(103)-oriented Mo3OsPt2 surface (P4/mmm) | DFT (r2SCAN) | E_ads of H2O (r2SCAN) -0.78 eV | E_ads of NH3 (r2SCAN) -1.14 eV | r2SCAN adsorption energy difference (H2O minus NH3) 0.36 eV
As4CdMg (P2221) | G0W0 from r2SCAN (with r2SCAN's spin-orbit coupling added) | smallest direct bandgap in single-shot GW (G₀W₀) with spin–orbit effects 1.60 eV | calculated Eg,dir − Eg (G0W0+SOC) 0.00 eV
U4Zr5C9 (I4/mmm) | DFT (r2SCAN) | ρ_calc 9.91 g/cm^3 | decomposition energy ΔEd (compound minus competing phases) 18 meV/atom | cohesion energy 7.27 eV atom⁻¹ | D(EF) 0.51 per eV per atom
Ga3Al4Sb7 (Imm2) | DFT (r2SCAN) | ρ_calc 4.75 g/cm^3 | decomposition energy ΔEd (compound minus competing phases) 1 meV/atom | cohesion energy 3.16 eV atom⁻¹
Ba5O10Ta2 (C2) | hybrid DFT (HSE06) | calculated electronic band gap 4.20 eV
Cr3O12Tl2 (Pbcn) | r2SCAN+U | formation energy per atom -1.38 eV atom⁻¹
F2KNSr2 (P-3m1) | hybrid DFT (HSE06) | calculated electronic band gap 2.36 eV
Al2Ni3Te (R-3m) | DFT (r2SCAN) | shear modulus μ 55 GPa | elastic modulus (E) 145 GPa
As2Mg2TeZn2 (R-3m) | HSE06+D3 | formation energy per atom -0.60 eV atom⁻¹
(100)-oriented Mg3N4W surface (Pnma) | band alignment in G0W0 (on r2SCAN's bands) | IP (G0W0, most stable surface) 6.13 eV | EA (G0W0) 1.29 eV
Ba24PaS55SbTh7 (Cm) | hybrid DFT (HSE06) | calculated electronic band gap 1.69 eV
BaO15V10 (Cmce) | r2SCAN+U | formation energy per atom -2.56 eV atom⁻¹